Calculated properties

formula & system & theory & remark & result \\
\hline
thermal ALD cycle MoCl5 → purge → Si2Cl6 → purge → H2 → purge for Mo5Si3 on the Si-terminated (110) surface of Mo5Si3 & doses: 10 Pa for 2 s then 100 Pa for 10 s then 100 Pa for 10 s, with 5 s purges & a mean-field microkinetic model on optB88-vdW//rev-vdW-DF2 (worse than guessing on published processes) & this model missed its lab check; saturation is unsure, as dense layers rebuild the surface; no growth of Mo5Si3, with solid MoCl2 favoured; that may be false, as this functional puts deposition too far uphill & net GPC (Mo, 100 °C) 0.00 atoms/nm²; net GPC (Si, 100 °C) 0.00 atoms/nm²; net GPC (Mo, 200 °C) 0.00 atoms/nm²; net GPC (Si, 200 °C) 0.00 atoms/nm² \\
thermal ALD of MoSi2 with MoOCl4 precursor followed by Si2H6 co-reactant on MoSi2(10-11) (hexagonal phase, Si termination) & doses: 10 Pa for 2 s then 100 Pa for 10 s, with 5 s purges & a mean-field microkinetic model on optB88-vdW//rev-vdW-DF2 (worse than guessing on published processes) & this model missed its lab check; some by-products' volatility is assumed; saturation is unsure, as dense layers rebuild the surface; no growth of MoSi2, with solid SiO2 favoured; that may be false, as this functional puts deposition too far uphill; the amount may depend on the film's assumed reach & net GPC (Mo, 200 °C) 0.00 atoms/nm²; net GPC (Si, 200 °C) 0.00 atoms/nm² \\
MoCp2H2/N2H4 thermal ALD process for Mo on Mo(111) & doses: 10 Pa for 2 s then 100 Pa for 10 s, with 5 s purges & a mean-field microkinetic model on rev-vdW-DF2 (worse than guessing on published processes) & this model missed its lab check; the precursor already loosens a ligand as it lands; the model has no sink for the precursor's carbon, so any that stays limits growth; saturation is unsure, as dense layers rebuild the surface; no growth of Mo, with solid C favoured; that may be false, as this functional puts deposition too far uphill & net GPC (Mo, 100 °C) 0.00 atoms/nm²; net GPC (Mo, 200 °C) 0.00 atoms/nm² \\
thermal ALD of Mo2N on Mo/N-terminated β-Mo2N(001) from MoO2Br2, then NH3, then H2 & doses: 10 Pa for 2 s then 100 Pa for 10 s then 100 Pa for 10 s, with 5 s purges & a mean-field microkinetic model on optB88-vdW//rev-vdW-DF2 (worse than guessing on published processes) & this model missed its lab check; the model lacks some of a nitride's states, so a lack of growth may be false; saturation is unsure, as dense layers rebuild the surface; self-limited growth, off the film's composition & net GPC (Mo, 400 °C) 1.5 atoms/nm²; net GPC (N, 400 °C) 1.5 atoms/nm² \\